rhombohedral AgLuSeTe in R3m, rhombohedral by PET-OMat-S+D3(BJ) (machine-learned potential) (remark: without LO-TO splitting) => ω_max(Γ) 152 cm-1
CsH2PO4 in P21/m, -1.5% biaxial strain in the (001) plane by PBE => m_e* 0.48 m_e